DFT results

With r²SCAN+rVV10, we obtain for a surface Zr atom (bonded to 7 O, and to F of the adsorbate; 1.4 Å below the adsorbate-free surface's top heavy atom) beside reacted hexafluorobutadiene (split into C4F4 (on O and Zr) and 2 × F (on Zr)) on bare m-ZrO2(-111) surface (adsorbed at a surface density of 0.75 × 10¹⁴ per cm²) (remark: other products may be lower) a shortest Zr–O bond of 1.97 Å, a maximum bond distance r_max(Zr–O) of 2.38 Å and a Zr–F bond length to the adsorbate of 2.46 Å.